First-principles data

P_W at the unstable stacking fault along the 1/2[1-11] slip path on (110) in wolfram (W) in Im-3m, No. 229 was studied in r²SCAN (remark: not checked against measurements), where its ΔE_seg (site adjacent to the fault plane, nearest position, negative = segregation favored) equals -1.295 eV and its change in fault energy per 1% of sites, estimated for a dilute random solid solution equals -60.5 mJ/m².
One N atom replacing one C atom at the (5,3)-type triple Shockley SF on (0001) in carborundum (SiC) in P63mc, No. 186 (4H polytype, Zhdanov symbol read towards the Si-terminated face, charge state q = +1) was studied in r2SCAN (VASP) (remark: not checked against measurements; uncertain by about 0.01 eV from the potential step across the fault), where its segregation energy (on the site nearest the fault plane, negative if bound, from the bulk's hexagonal site, from the side of the polar fault on which the guest's energy is lower) equals 0.238 eV and its segregation energy (on the lowest site near the fault, negative if bound, from the bulk's hexagonal site, from the side of the polar fault on which the guest's energy is lower) equals 0.091 eV.
Within RPBE on r2SCAN geometries, Cu_Ta at the unstable stacking fault along the 1/2[1-11] slip path on (110) in elemental tantalum (Ta) in Im-3m, No. 229 (remark: not checked against measurements) is found to have a ΔE_seg (site adjacent to the fault plane, nearest position, negative = segregation favored) of -0.104 eV.
Within r²SCAN, N_O at the (11-20) prismatic stacking fault in zinc monoxide (ZnO) in P63mc, No. 186 (displacement vector 1/2[1-101], charge state -1) (remark: not checked against measurements) is found to have a ΔE_seg (site adjacent to the fault plane, nearest position, negative = segregation favored) of 0.166 eV and an E_seg at the most stable site near the fault, negative for binding of -0.042 eV.